First-principles data

At the r2SCAN+rVV10 level, an As dangling bond (backed by two Ga and one As) near the interface of Al2O3 on As-terminated GaAs(001) (1.6 Å into the GaAs from interface 2, the lower As-terminated (001) face of GaAs against Al2O3, total charge 0, reaction: As-H + H2O → As-OH + H2) (remark: one path at one site in one model; an end point may not be fully relaxed; the path dips below its start; not checked against measurements) shows an energy difference between final and initial states, E_f − Ei of 0.44 eV.